1. MoOsTe₄W (P1̄): r2SCAN meta-GGA formation energy -0.23 eV/atom
2. ordered Sn₀.₂₅Ge₀.₇₅ (P1̄): DFT (PBEsol) density of states within about 0.4 eV of the Fermi level 0.091 states/eV per atom
3. Re₃S₄SnTe₄ (R3m), arsenic substitutional on sulfur (next to 3 Re), 1 out of 16: DFT (PBEsol) density of states within about 0.4 eV of the Fermi level 0.415 states/eV per atom
4. MgIrZn, (110) film, about 9 Å thick, with In for the outermost Mg: DFT (PBEsol) mean distance to the nearest neighbour 2.573 Å, height between the outermost atoms 7.176 Å, distance from a replaced site to the nearest atom of the rest of the film 2.768 Å